Calculated properties

Formula & Space group & System & Theory & Remark & Result \\
\hline
TaMnGe4 & #12 & -1.2% strain applied along the [010] axis & PET-OMat-S (machine-learned potential) & - & energy relative to the unstrained cell 0.671 meV/atom; uniaxial stress, positive in tension -1.272 GPa \\
MgCdZn4O6 & #10 & (001)-plane biaxial strain: +0.8% & PBE & - & energy relative to the unstrained cell 1.274 meV/atom; mean in-plane stress, positive in tension 2.355 GPa \\
GeSi2 & #8 & (001)-plane biaxial strain: +1.5% & PBEsol & - & energy relative to the unstrained cell 4.604 meV/atom; mean in-plane stress, positive in tension 2.330 GPa \\
Co2PtNi2 & R3m & +3.6% biaxial strain in the (11-20) plane, other dimensions held & SevenNet-l3i5 (machine-learned potential) & - & energy relative to the unstrained cell 30.37 meV/atom; mean in-plane stress, positive in tension 11.51 GPa \\
WVSe2Te2 & - & two-dimensional structure, uniaxial Δa/a_0 = +1.5%, with a the shortest lattice vector & PET-MAD-S 1.6 (machine-learned potential) & - & energy relative to the unstrained cell 1.522 meV/atom; uniaxial stress, positive in tension 0.935 N/m \\
RbZn4As3 & P4/mmm & -0.75% biaxial strain in the (001) plane & LDA & - & energy relative to the unstrained cell 0.927 meV/atom; mean in-plane stress, positive in tension -0.826 GPa \\
ordered Si0.5Ge0.5 & #8 & (001)-plane biaxial strain: +0.8% & Tersoff (force field) & - & energy relative to the unstrained cell 1.687 meV/atom; mean in-plane stress, positive in tension 1.567 GPa \\
ordered SnS1.75Se0.25 & #156 & +3% strain applied along the [0001] axis & PET-OMat-S+D3(BJ) (machine-learned potential) & - & energy relative to the unstrained cell 1.466 meV/atom; uniaxial stress, positive in tension 0.670 GPa \\
InGa2As3 & #119 & (001)-plane biaxial strain: -0.8% & RPBE & - & energy relative to the unstrained cell 1.083 meV/atom; mean in-plane stress, positive in tension -0.731 GPa \\
In2SbI & #186 & (0001)-plane biaxial strain: +1% & PET-OMat-S+D3(BJ) (machine-learned potential) & - & energy relative to the unstrained cell 1.105 meV/atom; mean in-plane stress, positive in tension 0.438 GPa \\
cubic LaAlO3 & Pm-3m & +1% biaxial strain in the (001) plane & PET-OMat-S (machine-learned potential) & - & energy relative to the unstrained cell 2.317 meV/atom; mean in-plane stress, positive in tension 3.328 GPa \\
Pb6O & #163 & -3% (0001) biaxial strain, out-of-plane dimension fixed & PBE & doubtful & energy relative to the unstrained cell 14.55 meV/atom \\